DFT results

Compound	Symmetry	Functional	Result	measured
rock-salt AgBr	-	DFT-PBEsol	mean electronic relative permittivity 6.522; long-wavelength refractive index (mean over directions) 2.554; birefringence (extraordinary less ordinary index) 0.000	electronic permittivity = 4.6 (table mostly at 300 K), refractive index = 2.253 (bromargyrite (halite type), at 589 nm)
Cs2Sb2STe3	P1	DFT-PBEsol	mean electronic relative permittivity 7.794; long-wavelength refractive index (mean over directions) 2.792	-
SrH₂PbO₂Cl₂	Cm	DFT-PBEsol	mean electronic relative permittivity 3.782; long-wavelength refractive index (mean over directions) 1.945	-
Zn₄MgSeTe₄	Imm2	PBEsol+U	mean electronic relative permittivity 7.842; long-wavelength refractive index (mean over directions) 2.800	-